{"compound": "Si(nPr)Cl3 adsorbed on amorphous Al2O3 with 7.2 OH per nm²", "system": "non-dissociative adsorption, θ = 0.90 nm⁻²", "method": "RPBE-D3//r2SCAN+rVV10", "remark": "not checked against measurements; one small patch, and a learned potential made the glass; the surface is metastable, as it has a lower form; at best metastable, as a reacted form is lower in r2SCAN+rVV10; a bond of the surface opens", "adsorption energy (negative if bound) [eV]": -0.63}
{"compound": "SiMe3(OMe) adsorbed on α-cristobalite SiO2(101) with 4.9 single silanols per nm²", "system": "non-dissociative adsorption, θ = 0.61 nm⁻²", "method": "RPBE-D3//r2SCAN+rVV10", "remark": "the same calculation in r2SCAN+rVV10 missed its lab check", "adsorption energy (negative if bound) [eV]": -0.78}
{"compound": "hexafluoroacetylacetone (enol) adsorbed on bare W(110)", "system": "coverage 0.88 per nm², intact", "method": "vdW-DF2", "remark": "the same calculation in r2SCAN+rVV10 missed its lab check", "adsorption energy (negative if bound) [eV]": -2.08}
{"compound": "RuCp2 adsorbed on bare GaAs(110)", "system": "non-dissociative adsorption, θ = 0.74 nm⁻²", "method": "ωB97M-V//r2SCAN+rVV10", "remark": "the same calculation in r2SCAN+rVV10 missed its lab check", "adsorption energy (negative if bound) [eV]": -0.75}
{"compound": "F adatom on H-terminated Si(111), each top Si atom bearing one H", "system": "coverage of 0.87 nm⁻²", "method": "HSE06-D3//r2SCAN+rVV10", "remark": "not checked against measurements; a bond of the surface opens", "adsorption energy (negative if bound) [eV]": -3.13, "adsorption energy (against half a free F2 molecule) [eV]": -2.36}
{"compound": "TaF5 adsorbed on the bare (0001) facet of Ru", "system": "non-dissociative adsorption, θ = 0.99 nm⁻²", "method": "vdW-DF2", "remark": "the same calculation in r2SCAN+rVV10 missed its lab check; counts from the monomer, though the vapour can be largely dimers", "adsorption energy (negative if bound) [eV]": -0.67}
{"compound": "CH2 on hydroxylated monoclinic HfO2(-111) with 2.3 terminal and 2.3 bridging OH per nm²", "system": "non-dissociative adsorption, θ = 0.76 nm⁻²", "method": "RPBE-D3//r2SCAN+rVV10", "remark": "not checked against measurements; at best metastable, as a reacted form is lower in r2SCAN+rVV10; a bond of the surface opens", "adsorption energy (negative if bound) [eV]": -2.61}
{"compound": "C2H4/Co(0001) adsorption system", "method": "RPBE//rev-vdW-DF2", "remark": "the same calculation in rev-vdW-DF2 missed its lab check", "adsorption energy (negative if bound) [eV]": -0.28, "formation energy (against CH4(g) and H2(g)) [eV]": 2.15}
{"compound": "NH3 on the bare (110) surface of rutile SnO2", "system": "non-dissociative adsorption, θ = 0.78 nm⁻²", "method": "HSE06-D3//r2SCAN+rVV10", "remark": "depends on the slab's thickness", "adsorption energy (negative if bound) [eV]": -1.96}
{"compound": "Al(CH3)F2/Rh(211) adsorption system", "method": "optB88-vdW//rev-vdW-DF2", "remark": "the same calculation in rev-vdW-DF2 missed its lab check; some starts fell apart, so it may be short-lived", "adsorption energy (negative if bound) [eV]": -1.86, "formation energy (against Al(s), CH4(g), HF(g) and H2(g)) [eV]": -4.20}
{"compound": "WF6 adsorbed on TiN(111) with a full monolayer of O at the next N lattice sites and 1/3 ML H bonded to the O", "system": "non-dissociative adsorption, θ = 1.08 nm⁻²", "method": "vdW-DF2", "remark": "not checked against measurements; an idealized termination", "adsorption energy (negative if bound) [eV]": -0.94}
{"compound": "adsorbed SiH2 on an unsupported MoS2 monolayer", "system": "non-dissociative adsorption, θ = 0.72 nm⁻²", "method": "RPBE-D3//r2SCAN+rVV10", "remark": "not checked against measurements", "adsorption energy (negative if bound) [eV]": -1.21}
{"compound": "HiPr-amd adsorbed on Co/Si-terminated CoSi(100)", "system": "HiPr-amd: N,N'-diisopropylacetamidine", "method": "RPBE//rev-vdW-DF2", "remark": "the same calculation in rev-vdW-DF2 missed its lab check", "adsorption energy (negative if bound) [eV]": 0.15, "formation energy (against CH4(g), NH3(g) and H2(g)) [eV]": 8.40}
{"compound": "GeH4 adsorbed on Mo(110), with half a layer of O in threefold hollows (2×1)", "system": "coverage 0.89 per nm², intact", "method": "RPBE", "remark": "not checked against measurements; at best metastable, as a reacted form is lower in r2SCAN+rVV10", "adsorption energy (negative if bound) [eV]": -0.02}
{"compound": "CO adsorption complex on Si0.5Ge0.5(100)-(2x1) at an hydrogen coverage of one atom per dimer atom", "system": "non-dissociative adsorption, θ = 0.82 nm⁻²", "method": "RPA@PBEsol//r2SCAN+rVV10", "remark": "not checked against measurements; one random arrangement of the alloy; at best metastable, as a reacted form is lower in r2SCAN+rVV10", "adsorption energy (negative if bound) [eV]": -0.07}
{"compound": "AlMe2Cl adsorbed on Ir(111), with a quarter layer of O in fcc hollows (2×2)", "system": "non-dissociative adsorption, θ = 0.98 nm⁻²", "method": "vdW-DF2", "remark": "not checked against measurements; counts from the monomer, though the vapour can be largely dimers; at best metastable, as a reacted form is lower in r2SCAN+rVV10", "adsorption energy (negative if bound) [eV]": -1.52}